Calculated properties

At the RPBE//r2SCAN+rVV10 level, the reaction Ga(acac)3* → Ga vacancy + Ga(acac)3(g) at a top Ga atom (originally bonded to 5 F) on GaF3(01-12) at its fivefold site (2.01 nm² cell) (remark: not checked against measurements; a state may be metastable) shows an E_des of the etch product of -1.18 eV. According to HSE06 on r2SCAN geometries, an O atom (bonded to 2 Ga and 2 Zn; 3.48 Å from the defect) at an O vacancy holding one H (charge +1; as H on metal; the missing O was bonded to 2 In, 1 Ga and 1 Zn; nearest metals Ga at 2.0 Å, In at 2.3 Å, Zn at 2.3 Å, In at 2.4 Å and Zn at 3.3 Å) in amorphous form of InGaZnO4 (remark: such values missed their lab check; a learned potential made the glass) has a ¹⁷O QCC (C_Q) of 4.51 MHz. According to r2SCAN+rVV10, the reaction SiH4 → SiH3* + H* (opening one of the surface's Si-Ge bonds) on Cl-covered Si0.5Ge0.5(100)-(2×1) in which both atoms of every dimer carry one Cl each (1.22 nm² cell) (remark: one random arrangement of the alloy) has a length of the Si-Ge bond created by the reaction, measured in the product of 2.40 angstrom and a length of the H-Si bond created by the reaction, measured in the product of 1.49 angstrom. According to PBEsol on rescaled r2SCAN geometries, a suspended (110)-oriented film, 1.05 nm in thickness, of RhAl (#221) (5 atomic layers) (remark: this method missed its lab check on elements' work functions) has a WF of 4.96 eV. According to hybrid DFT (HSE06), a germanium-for-titanium substitution in anatase TiO2 (#141) (remark: the carriers may be the host's own; a charge may not be stable) has a most positive stable charge state of 2 e. According to scalar-relativistic LDA, a two-atom system of uncharged Fe and Re in free space (lowest electronic state found, classical scattering by the repulsive part of the potential, by centre-of-mass energy) (remark: not checked against measurements) has a σm at 100 eV of 3.83 Å², a σm at 300 eV of 2.59 Å², a σm at 1000 eV of 1.54 Å² and a σm at 3000 eV of 0.860 Å². According to PBEsol on r2SCAN+rVV10 geometries, a rutile cell of 8 TiO2 formula units in which cerium replaces 4 of the titanium atoms (one quasi-random cell, stress-free, space group P1, the ideal rutile cell's axes a ≤ b) (remark: this method missed its lab check; the rutile cell is partly reconstructed) has a high-frequency dielectric constant along a of 6.46, an ε∞ (E ∥ b) of 6.66 and an electronic (ion-clamped) permittivity along c of 7.66. At the hybrid DFT (HSE06) level, V_O with 2 added H near the a-HfO2/a-InGaZn4O7 interface (1.8 Å into the amorphous InGaZn4O7 from interface 1) (remark: one site in one model) shows a total spin magnetisation in charge state 0 of 0.00 μ_B. According to r2SCAN-D4//ωB97X-D3(BJ), the electron-induced heterolytic cleavage GaOBr → GaO⁺ + Br⁻ in the gas phase (remark: not checked against measurements) has a 0 K thermochemical threshold energy of 9.83 eV. At the r2SCAN+rVV10 level, Al-substituted rutile TiO2 (16-f.u. supercell, 2 Al_Ti, 1 oxygen vacancy) (lowest arrangement found, (110) film clamped to the lattice of SnO2, space group P1) (remark: not checked against measurements; the rutile cell can't hold a distortion that may lower it; for one orientation of the dopants) shows an energy of the strained cell relative to the stress-free cell of 304.6 meV per formula unit, a mean biaxial stress (negative if compressive) of 16.6 GPa, an in-plane film strain due to the basal lattice mismatch (positive if tensile) of 3.92 % and an in-plane strain imposed via lattice parameter c (positive = tensile) of 8.85 %. According to HISS, a regular Hf-O bond near the interface of amorphous HfO2 on monolayer WSe2 (2.4 Å into the amorphous HfO2 from interface 1, total charge 0, reaction: Hf-O + H2O → Hf-OH + H-O) (remark: one path at one site in one model; the end is hardly a minimum; the products have a lower arrangement; not checked against measurements) has an Ea,rev of 0.05 eV and a reaction energy ΔEr (EFS − EIS) of 1.02 eV. According to HSE06 on r2SCAN geometries, an Al atom added to borophosphosilicate glass (3 B : 2 P : 14 Si) (charge +1, mean over cells) (remark: not checked against measurements; the glass is a bond-switching model) has a migration barrier over 10 Å from the lowest-energy site of 4.92 eV. According to optB88-vdW//rev-vdW-DF2, adsorbed Al(C5H7O2)(CH3) on the mixed Al–Ir-terminated (110) facet of IrAl (acac: acetylacetonate) (remark: the same calculation in rev-vdW-DF2 missed its lab check) has a formation energy relative to Al(s), CH4(g), H2O(g) and H2(g) of 1.47 eV. At the r2SCAN+rVV10 level, a top In atom (originally bonded to 6 F) carrying 3 OCH3 (the surface has 3 F fewer) on InF3(01-12) facet (1.17 nm² cell) shows an atomic charge of In from Bader analysis of 2.13 e, a sum of the Bader charges of the ligands of -1.88 e, a displacement of the In atom toward the vacuum of 0.09 angstrom, a shortest surface bond of the In atom of 2.09 angstrom and a remaining back-bond count of the In atom to the surface of 3. According to r2SCAN on r2SCAN+rVV10 geometries, intact adsorbed SiH2 on bare CoSi2(111), ending in a Si-Co-Si trilayer (coverage 0.91 per nm²) has a Φ (with adsorbate) of 5.10 eV. According to r2SCAN with spin–orbit coupling + Boltzmann transport with a constant mean free path, LaIr2Ge2 (#129) (r2SCAN structure) (remark: the same calculation in r2SCAN missed its lab check; a component's sign depends on the scattering that is assumed; so anisotropic that a polycrystal's value can lie far from the mean) has an ordinary Hall effect (OHE) coefficient in a weak a-axis magnetic field at 295 K (negative for electrons) of 2.77 ×10⁻¹⁰ m³/C, an ordinary Hall coefficient R0 in the low-field limit (T = 295 K, H ∥ c, negative for electrons) of 0.457 ×10⁻¹⁰ m³/C and a direction-averaged ordinary low-field Hall coefficient RH at 295 K (negative for electrons) of 2.00 ×10⁻¹⁰ m³/C. According to r2SCAN+rVV10//rev-vdW-DF2, SiFI3 adsorbed on Si-terminated TaSi2(10-12) (remark: the same calculation in rev-vdW-DF2 missed its lab check on binding energies) has a harmonic Gibbs free energy of adsorption at 10 Pa and 200 °C of 0.71 eV, a harmonic Gibbs free energy of adsorption at 10 Pa and 300 °C of 0.98 eV and a harmonic Gibbs free energy of adsorption at 10 Pa and 400 °C of 1.24 eV. At the transition-state theory on r2SCAN+rVV10 level, the reaction [C2H6N]* + Mo(PhEt)2 → [C2H6N]Mo(PhEt)* + PhEt (Mo(PhEt)2 = bis(ethylbenzene)molybdenum) at a full inhibitor layer of bis(dimethylamino)dimethylsilane (bound by SiMe2(NMe2)2 → SiC4H12N* + C2H6N*; 1.1 per nm²) on bare (100) face of TiN (1.78 nm² cell, gas at 10 Pa) (remark: not checked against measurements; from a constrained structure, not a true saddle; the true top may be higher; with estimated vibrations) shows a log10 of the first-order pre-exponential factor for reaction of the adsorbed species in s⁻¹ at 250 °C of 12.8 and a log k (base 10, k in s⁻¹) for the surface reaction from the adsorbed state at 250 °C of -6.9. According to HSE06-D3(BJ)//r2SCAN+rVV10, the reaction Al* + 3 F* + PEt3(g) → Al vacancy + AlF3(PEt3)(g) at a top Al atom (originally bonded to 3 O and 3 F) on fluorinated α-Al2O3(0001), with 15.3 F per nm² (1.37 nm² cell) (remark: not checked against measurements) has an energy of the overall reaction per atom removed of 2.82 eV. At the transition-state theory on HSE06-D3(BJ)//r2SCAN+rVV10 level, the reaction GeH4(g) → GeH3* + H* (dissociative adsorption) at the two atoms of one dimer (bare Si and bare Si) on clean Si0.75Ge0.25(001)-2×1 (2.41 nm² cell) (remark: r2SCAN+rVV10 missed its lab check on barriers; one random arrangement of the alloy) shows a log10(k/s⁻¹) from the adsorbed state at 800 °C of 10.0 and a log10(k/s⁻¹) from the adsorbed state at 1000 °C of 10.4. At the r2SCAN+rVV10 level, wurtzite AlN with Ca on 16.7% of the cation sites and Zr on 16.7% of the cation sites (stress-free, one quasi-random Al32Ca8Zr8N48 cell) shows an average Born effective charge of Al perpendicular to the c axis of 2.64 e, a mean Born effective charge of aluminum parallel to the c axis of 2.74 e, an average Born effective charge of Ca perpendicular to the c axis of 2.18 e, a mean Born effective charge of calcium parallel to the c axis of 2.25 e, an average Born effective charge of Zr perpendicular to the c axis of 3.78 e and a mean Born effective charge of zirconium parallel to the c axis of 4.03 e. According to LC-ωPBE-D3(BJ)/SMD//B3LYP-D4 with no outer waters, the reaction [Si(C2O4)(OH)3]⁻ + C2H2O4 ⇌ [Si(C2O4)2(OH)(H2O)]⁻ + H2O in aqueous solution (ligand, in any protonation state: oxalate) (remark: not checked against measurements, and ωB97M-V/SMD's mean absolute error on binding constants is 8.1 log units) has a log10 equilibrium constant (25 °C) of 4.2. According to transition-state theory on r2SCAN-D4//PBE0-D3(BJ), the gas-phase reaction Al(NEtMe)3 → Al(NHMe)(NEtMe)2 + C2H4 (remark: not checked against measurements) has a log10 of the high-pressure-limit rate constant in s⁻¹ at 200 °C of -16.9, a log10 of the high-pressure-limit rate constant in s⁻¹ at 300 °C of -11.6 and a log10 of the high-pressure-limit rate constant in s⁻¹ at 400 °C of -7.9. According to ωB97M-V//ωB97X-D3(BJ), the gas-phase dissociative ionization e⁻ + Ti(vinyl)4 → Ti(vinyl)3⁺ + C2H3 + 2 e⁻ (remark: not checked against measurements) has a 0 K thermochemical threshold energy of 8.75 eV. According to r2SCAN+rVV10 with HSE06 band edges, interstitial phosphorus in h-BN (in the growth that favours it most, with chemical potentials relative to the elements of 0 eV for P) (remark: a lower state may be missing; an unsure finite-size correction; not checked against measurements) has a formation energy (charge +3, Fermi level at VBM) of 2.71 eV, a formation energy (charge +2, Fermi level at VBM) of 3.01 eV and a formation energy (charge -3, Fermi level at VBM) of 19.50 eV. According to CCSD(T)//ωB97X-D3(BJ), CoF⁻ formation by electron attachment to gas-phase CoF2 with loss of a neutral fluorine atom (remark: not checked against measurements) has a 0 K thermochemical threshold energy of 3.94 eV. According to r2SCAN + Landauer transport, the Zn-doped Σ5 (001) twist grain boundary of fcc Cu (substituting for Cu, 3.13 solute atoms per nm²) (remark: this method missed its lab check on pure metals' clean boundaries; may not be converged) has an excess specific resistance relative to the clean boundary of 0.007 fΩ m², an areal resistance of 0.165 fΩ m², a mean electron reflectivity of 15.4 % and an area-normalised Landauer conductance, G/A of 0.9361 ×10¹⁵ S/m². According to DFT (r2SCAN), a Ga atom (bonded to 4 O; 3.20 Å from the defect) at an O vacancy holding one H (charge -1; as H on metal; the missing O was bonded to 1 Ga and 3 Zn; nearest metals Ga at 1.6 Å, Zn at 1.6 Å, Ga at 2.0 Å, Ga at 3.2 Å and Ga at 3.3 Å) in amorphous multicomponent oxide with In, Ga and Zn cations in a mole ratio of 1:3:2 (remark: such values missed their lab check; a learned potential made the glass; it may ionize in a larger cell; metals trap two of the electrons, and in HSE06 such forms are almost never as stable as charge +1) has a C_Q (e²qQ/h) of ⁷¹Ga of 13.0 MHz and an asymmetry parameter of the nuclear quadrupole interaction of 0.30. At the ωB97X-D3(BJ) level, gaseous P(SH)2⁺ (singlet, cation of: bis(sulfanyl)phosphorus) shows a Hirshfeld charge on P of 0.38 e and a net charge on each mercapto group from Hirshfeld population analysis of 0.31 e. At the r2SCAN+rVV10 level, the removal of one surface atom as Ru(g) on initially clean Ru(0001) after adsorption of 1.3 S atoms per nm² (0.76 nm² cell) (remark: not checked against measurements; an upper bound) shows a ΔE_rem (minimum over sites found, any ligands supplied by the surface) of 8.68 eV. According to rev-vdW-DF2//r2SCAN+rVV10, the reaction Al(C2H5)3* → Al vacancy + Al(C2H5)3(g) at a top Al atom (originally bonded to 4 F and 2 O) on AlOF in amorphous form (in a rebuilt form of the surface, 1.39 nm² cell) (remark: not checked against measurements; a state may be metastable; one site of one small amorphous model) has an E_des of the etch product of 1.68 eV. At the PBE0-D3(BJ)/SMD//B3LYP-D4 level, the aqueous cleavage of the Si-P bond of SiH2(OH)-PH2 (a cluster model of phosphorus-doped silicon) by F⁻ (3 further explicit waters, etchant at 1 mol/L, associative path) (remark: this method missed its lab check; the change with temperature is unreliable) shows a log10 of the Eyring rate constant per bond (s⁻¹) at 80 °C and 1 M etchant of 4.7.